{"compound": "CoNi2P", "space_group": "Pnma", "method": "r2SCAN", "energy of formation [eV per atom]": -0.32}
{"compound": "Ti2CoNi", "space_group": "Amm2", "method": "r2SCAN", "energy of formation [eV per atom]": -0.32}
{"compound": "Al2LaPt3", "space_group": "Cmcm, No. 63", "method": "r2SCAN", "energy of formation [eV per atom]": -1.16}
{"compound": "Ga3NbPd12", "space_group": "P4/mmm, No. 123", "method": "r2SCAN", "energy of formation [eV per atom]": -0.48}
{"compound": "Cu3Ge", "space_group": "Fm-3m, No. 225", "method": "r2SCAN", "energy of formation [eV per atom]": 0.07}
{"compound": "Ba2CuGa3Pt4", "space_group": "P-4m2, No. 115", "method": "r2SCAN", "energy of formation [eV per atom]": -0.77}
{"compound": "Tl4GaBr5", "space_group": "I4/mmm", "method": "r²SCAN+rVV10", "energy of formation [eV per atom]": -0.82}
{"compound": "BaCuIrO5", "space_group": "C2/c", "method": "r²SCAN+U", "energy of formation [eV per atom]": -1.42}
{"compound": "MoO6Ra2Zn", "space_group": "Fm-3m, No. 225", "method": "r2SCAN", "energy of formation [eV per atom]": -2.50}
{"compound": "SiZnZr4", "space_group": "P4/mcc, No. 124", "method": "r2SCAN", "energy of formation [eV per atom]": -0.50}
{"compound": "F6O4STe2", "space_group": "P212121, No. 19", "method": "r2SCAN", "energy of formation [eV per atom]": -1.82}
{"compound": "K2PaSe6Y2", "space_group": "C2/m, No. 12", "method": "r²SCAN+rVV10", "energy of formation [eV per atom]": -1.93}
{"compound": "C6H3I3", "space_group": "P212121", "method": "r²SCAN+rVV10", "energy of formation [eV per atom]": 0.18}
{"compound": "Rh5Sb3Y2", "space_group": "Cmc21, No. 36", "method": "r2SCAN", "energy of formation [eV per atom]": -0.74}
{"compound": "BaCaIr2N2", "space_group": "P-4m2", "method": "r2SCAN", "energy of formation [eV per atom]": -0.72}
{"compound": "Al3Ge2ZnZr3", "space_group": "P-62m, No. 189", "method": "r2SCAN", "energy of formation [eV per atom]": -0.56}